First-principles data

Tl2AgRhH6 (P-3m1) was studied in r2SCAN, where its computed Eg (direct) equals 2.119 eV.
Within HISS, HfSe3 (#11) is found to have a computed bandgap energy of 1.30 eV. When it is measured, the optical gap is 1.02 eV (ZrSe3 type, diffuse reflectance spectroscopy).
YC3O6H3 (#160) was studied in HLE16, where its average high-frequency dielectric constant equals 2.751, its polarization-averaged long-wavelength refractive index equals 1.659 and its optical anisotropy Δn (ne − no) equals -0.029.
Within PBEsol, Nb2Cr3Mo (#166) is found to have a cell volume per atom of 14.3 Å³ per atom.